- Si-O bond breaking by H$_{2}$F$_{3}$⁻(aq) in SiO$_{2}$ modeled as a Si(OSiH$_{3}$)F$_{2}$-OSiH$_{3}$ cluster, 3 extra explicit H2O, [etchant] = 1 M, associative pathway: ωB97M-V/SMD//B3LYP-D4 (remark: this method missed its lab check) Gibbs free energy of association of the separated reactants into the reactant complex at 25 °C 18.1 kJ/mol, G(TS1) − G(separated reactants) for Si–F bond formation with H transfer at 25 °C 32.3 kJ/mol, ΔG for forming the first intermediate, an adduct, from the separate reactants at 25 °C 3.5 kJ/mol, G(TS2) − G(separated reactants) at 25 °C (TS2: Si–F formation + 2 H transfers) 24.9 kJ/mol, relative Gibbs energy of the adduct INT2 (25 °C, separated reactants as zero) -3.0 kJ/mol, ΔG(INT3, adduct) vs. separated reactants at 25 °C -1.8 kJ/mol
- Si–O bond cleavage in Si(OSiH$_{3}$)$_{2}$(OH)-OSiH$_{3}$ (SiO$_{2}$ cluster model) by HO$_{2}$⁻ in aqueous solution with the anion's O–O bond left intact, 3 extra explicit H2O, [etchant] = 1 M, associative pathway: r2SCAN-D4/SMD//B3LYP-D4 (remark: this method missed its lab check) Gibbs free energy of association of the separated reactants into the reactant complex at 25 °C -21.4 kJ/mol, activation free energy from the separated reactants to the first transition state (Si–O bond formation) at 25 °C 32.0 kJ/mol, free energy ΔG of the reaction intermediate referenced to infinitely separated reactants (adduct, 25 °C) -0.1 kJ/mol, Gibbs free energy of TS2 (Si–O bond cleavage) relative to the separated reactants at 25 °C 41.6 kJ/mol, Gibbs free energy change from the separated reactants to the product complex at 25 °C 0.0 kJ/mol
- the aqueous cleavage of the Si-H bond of Si(SiH3)(CH3)(OH)-H (a cluster model of silicon with carbon) by HF2⁻, 3 further explicit waters, etchant at 1 mol/L, associative path: DLPNO-CCSD(T)/CBS//B3LYP-D4 plus ωB97M-V/SMD solvation (remark: this method missed its lab check) Gibbs free energy of association of the separated reactants into the reactant complex at 25 °C 21.9 kJ/mol, ΔG$_{TS1}$ vs. isolated reactants (Si–F bond making plus 2 H transfers, T = 25 °C) 66.1 kJ/mol, free energy ΔG of the reaction intermediate referenced to infinitely separated reactants (adduct, 25 °C) 49.6 kJ/mol, free energy of the Si–H cleavage/H-transfer transition state TS2 at 25 °C relative to the reactants at infinite separation 65.8 kJ/mol, Gibbs free energy change from the separated reactants to the product complex at 25 °C -74.2 kJ/mol
- aqueous Sc-O scission with F⁻ as the etching species (ScF$_{2}$(H$_{2}$O)-OSc(OH)$_{2}$(H$_{2}$O) cluster for Sc$_{2}$O$_{3}$), 3 additional explicit water molecules, 1 M etchant, pathway in which the metal first binds the incoming group: r2SCAN-D4/SMD//B3LYP-D4 (remark: this method missed its lab check; includes the metal's uptake of water; the metal may hold too few waters; forms with a further bridge, which can be much lower, were left out) Gibbs free energy of association of the separated reactants into the reactant complex at 25 °C -63.7 kJ/mol, activation free energy from the separated reactants to the first transition state (Sc–F bond formation) at 25 °C -42.3 kJ/mol, free energy at 25 °C of the intermediate with the bond unbroken and a new non-aqua ligand on the metal centre, relative to the isolated reactants -98.1 kJ/mol, Gibbs free energy of TS2 (Sc–O bond cleavage) relative to the separated reactants at 25 °C -50.5 kJ/mol, Gibbs free energy change from the separated reactants to the product complex at 25 °C -66.6 kJ/mol
- Si-Ge bond breaking by HF$_{2}$⁻(aq) in SiGe modeled as a Si(GeH$_{3}$)F$_{2}$-GeH$_{3}$ cluster, 3 extra explicit H2O, [etchant] = 1 M, associative pathway: ωB97M-V/C-PCM//B3LYP-D4 (remark: this method missed its lab check) Gibbs free energy of association of the separated reactants into the reactant complex at 25 °C 26.4 kJ/mol, ΔG for forming the first intermediate, an adduct, from the separate reactants at 25 °C 0.6 kJ/mol, relative Gibbs energy of TS2 (Si-F formation and H transfer, 25 °C, separated reactants = 0) 32.1 kJ/mol, relative Gibbs energy of the adduct INT2 (25 °C, separated reactants as zero) 13.2 kJ/mol, Gibbs free energy of TS3 (Si-Ge bond cleavage) relative to the separated reactants at 25 °C 41.4 kJ/mol, relative Gibbs energy of IM3 at 25 °C (bond broken, new group bound to the center, separated reactants = 0) 4.6 kJ/mol
- OH⁻ attack on Si(SiH$_{3}$)$_{3}$–F (molecular model of silicon after a halogen etch) in water with rupture of the Si–F bond, 1 further explicit water, etchant at 1 mol/L, associative path: PBE0-D3(BJ)/SMD//B3LYP-D4 (remark: this method missed its lab check; with so few waters the separated reactants lie too high, so the etchant seems too reactive) Gibbs free energy of association of the separated reactants into the reactant complex at 25 °C 27.7 kJ/mol, free energy ΔG of the reaction intermediate referenced to infinitely separated reactants (adduct, 25 °C) -32.5 kJ/mol, Gibbs free energy of TS2 (Si–F bond cleavage) relative to the separated reactants at 25 °C -30.7 kJ/mol, Gibbs free energy change from the separated reactants to the product complex at 25 °C -56.8 kJ/mol
- HF-promoted aqueous hydrolysis of SiH$_{3}$-Cl at the Si-Cl bond, 3 extra explicit H2O, [etchant] = 1 M, associative pathway: ωB97M-V/C-PCM//B3LYP-D4 (remark: this method missed its lab check) Gibbs free energy of association of the separated reactants into the reactant complex at 25 °C 28.9 kJ/mol, free energy ΔG of the reaction intermediate referenced to infinitely separated reactants (adduct, 25 °C) 25.2 kJ/mol, relative Gibbs energy of TS2 at 25 °C (Si-Cl cleavage and 4 H transfers, separated reactants set to zero) 36.0 kJ/mol, Gibbs free energy change from the separated reactants to the product complex at 25 °C 10.1 kJ/mol
- splitting of the Si–Si bond of the SiGeSn model cluster Si(SiH$_{3}$)(SnH$_{3}$)(OH)-SiH$_{3}$ in water with OH⁻ as the etching species, 3 extra explicit H2O, [etchant] = 1 M, associative pathway: ωB97M-V/C-PCM//B3LYP-D4 (remark: this method missed its lab check) Gibbs free energy of association of the separated reactants into the reactant complex at 25 °C -21.4 kJ/mol, G(TS1) − G(separated reactants) for Si–O bond formation with H transfer at 25 °C 29.0 kJ/mol, ΔG for forming the first intermediate, an adduct, from the separate reactants at 25 °C 14.3 kJ/mol, ΔG(IM2) relative to isolated reactants (bond cleaved, new group on central atom, T = 25 °C) -10.1 kJ/mol, Gibbs free energy of TS3 (H transfer) relative to the separated reactants at 25 °C -6.0 kJ/mol, Gibbs free energy change from the separated reactants to the product complex at 25 °C -104.7 kJ/mol
- Si-Ge bond breaking by HF$_{2}$⁻(aq) in SiGe modeled as a SiH$_{3}$-GeH$_{3}$ cluster, 3 extra explicit H2O, [etchant] = 1 M, associative pathway: ωB97M-V/C-PCM//B3LYP-D4 (remark: this method missed its lab check) Gibbs free energy of association of the separated reactants into the reactant complex at 25 °C 35.1 kJ/mol, activation free energy from the separated reactants to the first transition state (Si–F bond formation) at 25 °C 54.0 kJ/mol, ΔG for forming the first intermediate, an adduct, from the separate reactants at 25 °C 47.1 kJ/mol, ΔG(IM2) relative to isolated reactants (bond cleaved, new group on central atom, T = 25 °C) 62.7 kJ/mol, free energy of the third transition state (2 hydrogen transfers) relative to the isolated reactants at 25 °C 82.8 kJ/mol, Gibbs free energy change from the separated reactants to the product complex at 25 °C -58.5 kJ/mol
- water attack on a Si(OH)$_{3}$-CH(SiH$_{3}$)$_{2}$ cluster representing SiC or SiCO with Si–C bond rupture in aqueous medium, +3 explicit H2O, pure H2O, associative: PBE0-D3(BJ)/SMD//B3LYP-D4 (remark: this method missed its lab check) Gibbs free energy of association of the separated reactants into the reactant complex at 25 °C 7.4 kJ/mol, free energy ΔG of the reaction intermediate referenced to infinitely separated reactants (adduct, 25 °C) 103.7 kJ/mol, second transition-state free energy at 25 °C for silicon–carbon bond cleavage with 3 hydrogen transfers, referenced to infinitely separated reactants 145.5 kJ/mol, Gibbs free energy change from the separated reactants to the product complex at 25 °C -61.9 kJ/mol
- aqueous oxidation of the Si-Si bond of Si(SiH3)(OH)2-SiH3 (a cluster model of silicon) by peracetic acid with HF, multi-step oxidation pathway, 3 extra explicit waters, 1 mol L⁻¹ pre-associated etchant: ωB97M-V/SMD//B3LYP-D4 (remark: this method missed its lab check) Gibbs free energy of association of the separated reactants into the reactant complex at 25 °C 12.6 kJ/mol, G(TS1) − G(separated reactants) for Si–O bond formation with H transfer at 25 °C 65.2 kJ/mol, free energy ΔG of the reaction intermediate referenced to infinitely separated reactants (adduct, 25 °C) 61.3 kJ/mol, ΔG(TS2) vs. separated reactants (Si–O forming, Si–Si and O–O breaking, 3 H transfers, 25 °C) 79.2 kJ/mol, Gibbs free energy change from the separated reactants to the product complex at 25 °C -536.3 kJ/mol
- aqueous-phase scission of the silicon–oxygen bond in Si(OSiH$_{3}$)$_{3}$-OH (a molecular model for SiO$_{2}$) by H$_{2}$O$_{2}$ (whose oxygen–oxygen bond stays intact), 3 extra explicit H2O, [etchant] = 1 M, associative pathway: LC-ωPBE-D3(BJ)/SMD//B3LYP-D4 (remark: this method missed its lab check) Gibbs free energy of association of the separated reactants into the reactant complex at 25 °C 24.9 kJ/mol, ΔG$_{TS1}$ vs. isolated reactants (Si–O bond making plus 3 H transfers, T = 25 °C) 86.9 kJ/mol, free energy ΔG of the reaction intermediate referenced to infinitely separated reactants (adduct, 25 °C) 71.4 kJ/mol, Gibbs free energy of TS2 (Si–O bond cleavage) relative to the separated reactants at 25 °C 80.0 kJ/mol, Gibbs free energy change from the separated reactants to the product complex at 25 °C 43.8 kJ/mol
- wet-etch step in which aqueous OH⁻ breaks the Si-O bond of SiH(OH)$_{2}$-OSiH$_{3}$ (a cluster representing HSQ), 3 extra explicit H2O, [etchant] = 1 M, associative pathway: PBE0-D3(BJ)/SMD//B3LYP-D4 (remark: this method missed its lab check) Gibbs free energy of association of the separated reactants into the reactant complex at 25 °C -17.7 kJ/mol, activation free energy from the separated reactants to the first transition state (Si–O bond formation) at 25 °C 38.5 kJ/mol, free energy ΔG of the reaction intermediate referenced to infinitely separated reactants (adduct, 25 °C) 11.8 kJ/mol, Gibbs free energy of TS2 (Si–O bond cleavage) relative to the separated reactants at 25 °C 20.8 kJ/mol, Gibbs free energy change from the separated reactants to the product complex at 25 °C -18.2 kJ/mol
- the aqueous cleavage of the Si-Si bond of SiH2(OH)-SiH3 (a cluster model of silicon) by HF2⁻, 3 further explicit waters, etchant at 1 mol/L, associative path: ωB97M-V/SMD//B3LYP-D4 (remark: this method missed its lab check) Gibbs free energy of association of the separated reactants into the reactant complex at 25 °C 20.1 kJ/mol, activation free energy from the separated reactants to the first transition state (Si–F bond formation) at 25 °C 52.3 kJ/mol, ΔG for forming the first intermediate, an adduct, from the separate reactants at 25 °C 31.0 kJ/mol, ΔG(TS2, Si–Si cleavage) vs. separated reactants at 25 °C 60.1 kJ/mol, ΔG(IM2) relative to isolated reactants (bond cleaved, new group on central atom, T = 25 °C) 50.8 kJ/mol, Gibbs free energy of TS3 (H transfer) relative to the separated reactants at 25 °C 53.4 kJ/mol
- Si–O bond cleavage by HF in the low-k organosilicate cluster model Si(CH$_{3}$)$_{2}$(OH)-OSiH$_{3}$ in aqueous solution, 3 extra explicit H2O, [etchant] = 1 M, associative pathway: ωB97M-V/SMD//B3LYP-D4 (remark: this method missed its lab check) Gibbs free energy of association of the separated reactants into the reactant complex at 25 °C 24.6 kJ/mol, ΔG$_{TS1}$ vs. isolated reactants (Si–F bond making plus 3 H transfers, T = 25 °C) 82.6 kJ/mol, ΔG for forming the first intermediate, an adduct, from the separate reactants at 25 °C 73.1 kJ/mol, relative Gibbs energy of the adduct INT2 (25 °C, separated reactants as zero) 76.4 kJ/mol, Gibbs free energy change from the separated reactants to the product complex at 25 °C 11.6 kJ/mol
- cleavage of the Si–C bond in SiF$_{3}$-CH$_{3}$, a molecular model of low-k organosilicate glass, by the OH⁻ ion in water, 4 extra explicit H2O, [etchant] = 1 M, associative pathway: PBE0-D3(BJ)/SMD//B3LYP-D4 (remark: this method missed its lab check) Gibbs free energy of association of the separated reactants into the reactant complex at 25 °C 36.1 kJ/mol, ΔG for forming the first intermediate, an adduct, from the separate reactants at 25 °C -35.7 kJ/mol, Gibbs free energy of TS2 (Si–O bond formation) relative to the separated reactants at 25 °C 12.6 kJ/mol, relative Gibbs energy of the adduct INT2 (25 °C, separated reactants as zero) 9.3 kJ/mol, Gibbs energy of the third transition state relative to the separated reactants (Si-C breaks and H transfer, 25 °C) 99.0 kJ/mol, Gibbs free energy change from the separated reactants to the product complex at 25 °C -135.3 kJ/mol